Calculated properties

monoclinic PtSnS4 (P2/m, #10), (001)-plane biaxial strain: -1.5% | MACE-MPA-0+D3(BJ) (machine-learned potential) | lowest optical-branch frequency at the BZ center (negative for an imaginary mode): 96.41 1/cm
Ba2ZrRuO6 (Fm-3m) | MACE-MPA-0 (machine-learned potential) | lowest optical-branch frequency at the BZ center (negative for an imaginary mode): 109.2 1/cm
antiperovskite Fe2Ni2N (P4/mmm, #123) | MACE-MPA-0 (machine-learned potential) | lowest optical-branch frequency at the BZ center (negative for an imaginary mode): 95.93 1/cm
Ti2TaCu3 (P3m1) | EAM (force field) | lowest optical-branch frequency at the BZ center (negative for an imaginary mode): 35.46 1/cm
monoclinic Ge2Sb2Se2Te3 (Cm, #8) | MACE-MPA-0 (machine-learned potential) | lowest optical-branch frequency at the BZ center (negative for an imaginary mode): -103.3 1/cm
trigonal SnPb2I6 (P-3m1, #164), (0001)-plane biaxial strain: -1.5% | rVV10 | lowest optical-branch frequency at the BZ center (negative for an imaginary mode): 14.76 1/cm
Fe5Co4Ni (P4/mmm) | EAM (force field) | lowest optical-branch frequency at the BZ center (negative for an imaginary mode): 88.09 1/cm
tetragonal GaAlP2 (P-4m2, #115) | PET-OMAD-S (machine-learned potential) | lowest optical-branch frequency at the BZ center (negative for an imaginary mode): 112.8 1/cm
cubic BaCsI3 (Pm-3m, #221) | GGA-PBEsol | lowest optical-branch frequency at the BZ center (negative for an imaginary mode): -29.39 1/cm | ⟨ε∞⟩: 3.100 | static refractive index n(0) averaged over directions: 1.761 | signed birefringence (nε − nω): 0.000
tetragonal InScN2 (P4/mmm, #123), P = 6 GPa | SevenNet-0 (machine-learned potential) | lowest optical-branch frequency at the BZ center (negative for an imaginary mode): 153.1 1/cm
B2 ZnNi, -3.6% [001] uniaxial strain | MACE-MPA-0 (machine-learned potential) | lowest optical-branch frequency at the BZ center (negative for an imaginary mode): 206.7 1/cm
trigonal GaInP2 (P3m1, #156), (0001)-plane biaxial strain: +4.5% | GFN1-xTB (tight binding) | lowest optical-branch frequency at the BZ center (negative for an imaginary mode): 43.00 1/cm
orthorhombic Ba2OCl2 (Cmmm, #65), keeping the Ba2OBr2 lattice | GGA-PBE | lowest optical-branch frequency at the BZ center (negative for an imaginary mode): -42.89 1/cm | ⟨ε∞⟩: 3.208
orthorhombic SnSi3C4 (Amm2, #38), +1.6% uniaxial deformation along [100], cell otherwise fixed | SevenNet-l3i5 (machine-learned potential) | lowest optical-branch frequency at the BZ center (negative for an imaginary mode): 151.7 1/cm
BaS2 (C2/c), +6.75% shear strain between [100] and [010] | AM05 | lowest optical-branch frequency at the BZ center (negative for an imaginary mode): 66.21 1/cm
hexagonal Mo2K3O7Br (P6_3/mmc, #194) | GGA-PBEsol | lowest optical-branch frequency at the BZ center (negative for an imaginary mode): 28.49 1/cm | ⟨ε∞⟩: 3.047 | static refractive index n(0) averaged over directions: 1.746 | signed birefringence (nε − nω): 0.040